ωB97M(2) with measured sublimation enthalpies and rev-vdW-DF2's formation energy of the solid run on reaction Ni(dmap)2(g) + 3 Al(CH3)3(g) → NiAl(s) + 2 Al(dmap)(CH3)2(g) + 5 CH3(g), dmap: 1-dimethylamino-2-propoxide (remark: the same calculation in ωB97M-V missed its lab check) finished: enthalpy of reaction at 298 K = 3.97 eV
ωB97M-V with measured sublimation enthalpies and rev-vdW-DF2's formation energy of the solid run on reaction MoH2Cp2(g) + 2 SiH4(g) → MoSi2(s) + 10/3 C2H2(g) + 10/3 CH4(g) (remark: this method missed its lab check) finished: enthalpy of reaction at 298 K = 0.58 eV